Within r2SCAN, scheelite-type BaMoO4 in I41/a is found to have a vibrational free energy at 50 K of 63 meV per atom, a vibrational free energy at 100 K of 60 meV per atom, a vibrational free energy at 200 K of 46 meV per atom, a vibrational free energy at 298 K of 24 meV per atom, a vibrational free energy at 600 K of -81 meV per atom and a vibrational free energy at 1000 K of -274 meV per atom.